calcite-type indium borate [R-3c, No. 167] was studied in r2SCAN meta-GGA, where its lattice parameter a equals 4.850 Å, its unit-cell parameter c equals 15.51 Å, its calculated density equals 5.473 g/cm³, its avg. NN distance r$_{NN}$ equals 1.538 Å, its shortest O nearest-neighbour distance equals 1.379 Å and its maximum distance from O to its first-shell neighbors equals 1.379 Å. In experiments on it, a = 4.78, c = 15.49 Å (G0_1 (calcite type)).
SnCdCa$_{2}$F$_{8}$ [P4mm, No. 99] (at the lattice parameters of Ca$_{2}$PbSnF$_{8}$) was studied in HSE06@PBE, where its theoretical lowest direct band-gap energy E$_{dir}$ equals 4.555 eV.